When a Si dangling bond (backed by three Si) near the interface of HfSiO4 on Si(001) (0.6 Å into the Si from interface 1, the upper (001) face of Si against HfSiO4, total charge 0, reaction: Si-H → H in one of that atom's back bonds) is calculated with HSE06 (remark: one path at one site in one model; this method missed its lab check), the forward barrier is 1.77 eV, the reverse barrier is 0.15 eV and the reaction energy (final less initial state) is 1.63 eV.